Simulation summary

Calculations on Mg2Cd2HgTe2Se3 (space group P1) with vdW-DF-cx yield a hole mass (harmonic mean over directions) of 0.260 m_e. Calculations on ZnSiO3 (space group C2/m) with PBEsol+D3(BJ) (remark: doubtful) yield a hole mass (harmonic mean over directions) of 1.161 m_e. With DFT (r2SCAN), we obtain for ScLa2AlO6 (space group R-3) (remark: doubtful) a hole mass (harmonic mean over directions) of 1.052 m_e. Calculations on a two-dimensional (2D) nanosheet of BN (space group P-6m2) (4 layers) with GLLB-SC yield a hole mass (harmonic mean over directions) of 1.254 m_e. With DFT-PBEsol, we obtain for YInGa2Al2N6 (space group P1) a hole mass (harmonic mean over directions) of 1.299 m_e, a shear modulus (Hill average) of 76.87 GPa, a Young's modulus (Hill average) of 200.3 GPa, a highest zone-centre vibration of the computed cell of 723.7 cm⁻¹, an energy of mixing from YGaAlN3 and InGaAlN3 in the P21 structure of 3.824 meV/atom and a Poisson's ratio (Hill average) of 0.303. Calculations on a two-dimensional (2D) nanosheet of AgAlCl4 (space group C2/m) (2 layers) with PBE+D3 yield a hole mass (harmonic mean over directions) of 2.254 m_e. Calculations on ordered Ba0.5Sr0.5ZrO3 (space group Imm2) with DFT-PBEsol (remark: doubtful) yield a hole mass (harmonic mean over directions) of 2.434 m_e. Calculations on a two-dimensional (2D) nanosheet of ordered W0.5Mo0.5O3 (space group Pm) (1 layer) with DFT-PBE yield a hole mass (harmonic mean over directions) of 1.197 m_e. Calculations on ordered GaAl0.5In0.5O3 (space group R3) with DFT-PBEsol (remark: doubtful) yield a hole mass (harmonic mean over directions) of 1.463 m_e. Calculations on a two-dimensional (2D) nanosheet of CdMnBr4 with WC (remark: doubtful) yield a hole mass (harmonic mean over directions) of 0.950 m_e. Calculations on ordered InSe0.5S0.5 (space group P-3m1) with PBE+D3 yield a hole mass (harmonic mean over directions) of 0.175 m_e. Calculations on ScInGa2O6 (space group R3) with DFT (r2SCAN) (remark: doubtful) yield a hole mass (harmonic mean over directions) of 1.954 m_e. Calculations on a two-dimensional (2D) nanosheet of monoclinic As2Te3 (1 layer) with PBE+D3(BJ) yield a hole mass (harmonic mean over directions) of 0.264 m_e. With DFT (r2SCAN), we obtain for Ag2Nb2N3F3 (space group C2) (remark: doubtful) a hole mass (harmonic mean over directions) of 0.833 m_e. Calculations on In3AlGa2Zn3O12 (space group Cm) with PBE+D3 (remark: doubtful) yield a hole mass (harmonic mean over directions) of 1.406 m_e. Calculations on ordered Mg0.2Cd0.8Se0.6Te0.4 (space group R3m) with PBE+D4 yield a hole mass (harmonic mean over directions) of 0.211 m_e. Calculations on a two-dimensional (2D) nanosheet of 1T-HfSe2 (space group P-3m1) (2 layers) with DFT (LDA) (remark: doubtful: the gap is so narrow that the bands may be inverted) yield a hole mass (harmonic mean over directions) of 0.167 m_e. With rev-vdW-DF2, we obtain for a sheet of 2H-WSSe (space group P63mc) (1 layer) a hole mass (harmonic mean over directions) of 0.475 m_e. Calculations on ordered Mg0.75Cd0.25S0.25Se0.25Te0.5 (space group Pmm2) with LAK (remark: doubtful) yield a hole mass (harmonic mean over directions) of 0.485 m_e. With r2SCAN+D3(BJ), we obtain for a two-dimensional (2D) nanosheet of ZrSn3Se8 (space group P-3m1) (1 layer) a hole mass (harmonic mean over directions) of 0.407 m_e. Calculations on ordered ZnSi0.5Ge0.5P2 (space group I-4) with DFT (LDA) yield a hole mass (harmonic mean over directions) of 0.268 m_e, a shear modulus (Hill average) of 57.24 GPa, a Young's modulus (Hill average) of 142.5 GPa, a highest zone-centre vibration of the computed cell of 476.7 cm⁻¹, an energy of mixing from ZnGeP2 and ZnSiP2 in the I-42d structure of 0.032 meV/atom and a Poisson's ratio (Hill average) of 0.245. With PBE+D3, we obtain for ordered Bi2S1.5Se1.5 (space group C2/m) a hole mass (harmonic mean over directions) of 0.168 m_e. With r2SCAN+rVV10, we obtain for Sn3S2Se4 (space group Cm) a hole mass (harmonic mean over directions) of 0.471 m_e. Calculations on Mg3ICl5 (space group P31m) with DFT (r2SCAN) (remark: doubtful) yield a hole mass (harmonic mean over directions) of 2.181 m_e.